| Crystal | Case | Theory | Remark | Result |
|---|---|---|---|---|
| Si dangling bond backed by two O and one Si near the SiO2/Si(110) interface | 1.4 Å into the amorphous SiO2 from interface 1, total charge 0, reaction: Si• + HF → Si-F + H | LC-ωPBE | one path at one site in one model; the released atom ends up bonded, not free; more than one step, with one saddle converged; not checked against measurements | energy of the transition state with respect to the neutral dangling bond plus free HF 0.44 eV |
| undercoordinated Si atom with three Si neighbours near the interface of a HfO2/SiO2 stack on Si(001) | 0.6 Å into the Si from interface 4, the lower (001) face of Si against SiO2, total charge 0, reaction: Si• + HF → Si-F + H | HSE06 hybrid DFT | one path at one site in one model; the released atom ends up bonded, not free; not checked against measurements | energy of the transition state with respect to the neutral dangling bond plus free HF 1.33 eV; energy change from the isolated neutral dangling bond and gaseous HF to the final state 0.03 eV; total-energy change from separated reactants to separated products 0.62 eV |
| a Si dangling bond (backed by three Si) near the interface of Al2O3 on Si(001) | 0.9 Å into the Si from interface 1, the upper (001) face of Si against Al2O3, total charge 0, reaction: Si• + HF → Si-F + H | HSE06 hybrid DFT | one path at one site in one model; the released atom ends up bonded, not free; more than one step, with one saddle converged; not checked against measurements | energy of the transition state with respect to the neutral dangling bond plus free HF 0.43 eV |